compound & symmetry & system & theory & remark & surface energy σ [J m-2] \\
\hline
KInTe(112) slab & Pnma & - & r2SCAN & - & 0.20 \\
Mg$_{2}$Zr$_{5}$O$_{12}$(111) slab & P$\bar{1}$ & - & r2SCAN & - & 0.95 \\
NaAgIn2Se4 & P2/m & (011) surface & r²SCAN+rVV10 & perhaps lowered by a distortion & 0.54 \\
rock-salt MgTe(100) slab & - & - & r2SCAN & - & 0.28 \\
ScGa2RhO6 & P-3m1 & (0001) surface & r2SCAN & may be polar & 1.41 \\
Cs$_{2}$(NO$_{3}$)I(210) slab & Pnma & - & r2SCAN & - & 0.14 \\
TlTaO$_{3}$(001) slab & C2/m & - & r2SCAN & - & 0.25 \\
Ni11GaGe6O24 & P-3m1 & (01-12) surface & r2SCAN & - & 1.13 \\
NaBiS$_{2}$(221) slab & C2/c & - & r2SCAN & - & 0.31 \\
CaScTaNbO$_{3}$N$_{3}$(10$\bar{1}$1) slab & R3 & - & r2SCAN & - & 1.58 \\
Ba$_{2}$Ca$_{2}$Zn$_{3}$As$_{3}$F$_{5}$(001) slab & P4/nmm & - & r2SCAN & - & 0.57 \\
LaFe$_{6}$Ni$_{2}$TlSb$_{24}$(11$\bar{2}$0) slab & R$\bar{3}$ & no spin & r2SCAN & may be polar & 0.95 \\
LaMg$_{12}$(101) slab & I4/mmm & - & r2SCAN & - & 0.81 \\
ScNi(111) slab & Pm$\bar{3}$m & no spin & r2SCAN & - & 1.66 \\
Hf$_{2}$O$_{3}$(201) slab & P$\bar{4}$m2 & - & r2SCAN & - & 1.67 \\
Nd$_{2}$Zn$_{6}$Ge$_{3}$(20$\bar{2}$1) slab & P$\bar{6}$2m & - & r2SCAN & - & 1.14 \\
double perovskite Ca$_{3}$WO$_{6}$(011) slab & - & - & r2SCAN & - & 1.23 \\
BaMg$_{3}$GeN$_{4}$(001) slab & Cm & - & r2SCAN & may be polar & 1.18 \\
Si$_{3}$B$_{4}$O$_{12}$(001) slab & P1 & - & r²SCAN+rVV10 & - & 0.76 \\
La$_{2}$BeO$_{4}$(100) slab & P2$_{1}$/c & - & r2SCAN & perhaps lowered by a distortion & 0.96 \\
W2Mo5Tc4RuAl2 & P4/mmm & (110) surface & PBEsol & - & 2.92 \\
TaW$_{2}$Si$_{6}$(011) slab & C222 & - & r2SCAN & - & 2.00 \\
TcBe$_{3}$(100) slab & Pm$\bar{3}$m & - & r2SCAN & - & 2.56 \\
Ti$_{3}$Al(30$\bar{3}$1) slab & P6$_{3}$/mmc & - & r2SCAN & - & 2.19 \\
MgHgSi(111) slab & F$\bar{4}$3m & - & r2SCAN & - & 0.48 \\
Ba3Gd4O9 & R32 & (01-12) surface & r2SCAN & perhaps lowered by a distortion & 0.85 \\
SrInSn4 & Cmmm & (100) surface & PBEsol & - & 0.45 \\
CaAs2O6 & P-31m & (2-1-12) surface & r2SCAN & - & 0.98 \\
SmNiB$_{4}$(112) slab & I4/mmm & no spin & r2SCAN & - & 2.28 \\
TiSe$_{7}$(20$\bar{5}$) slab & P2$_{1}$/m & - & r²SCAN+D4 & - & 0.21 \\
Bi$_{3}$IrO$_{7}$(112) slab & Cmcm & - & r2SCAN & - & 0.61 \\
PaB$_{12}$(211) slab & Fm$\bar{3}$m & - & r2SCAN & - & 3.08 \\